First-principles data

hexagonal LuNi2Sb (lutetium nickel antimonide) (P63/mmc) by DFT (r2SCAN) => formation energy from the elements -0.61 eV per atom
orthorhombic Cd-Ti-Al-Ga compound CdTiAlGa (Pmmm), SL with (m, n) = (1, 1) by DFT (PBEsol) => bulk modulus B 106 GPa